Simulation summary

Calculations on the (010) surface of Ag3GaAl2 in Pmmn (4.4 Å film) with DFT-LDA (remark: doubtful: it includes the strain energy of another functional's geometry) yield a surface energy of 1.3 J/m2.
Calculations on a neutral O vacancy (next to 1 Nb and 1 Ta) in K4Ta3NbO12 in Im-3m (40-atom cell) with vdW-DF-C09 yield a net spin moment of the cell of 0.000 μB and a largest spin moment on one atom of 0.000 μB.
With r²SCAN+SOC, we obtain for ScPd$_3$Au$_3$ in R-3 a density of states within about 0.4 eV of the Fermi level of 0.458 states/eV per atom.
Calculations on a (100) slab of Ba$_2$Y$_2$Ge$_2$O in I4/mmm (thickness t = 11.6 Å) with SevenNet-0 (machine-learned potential) yield a surface energy of 0.6 J/m2.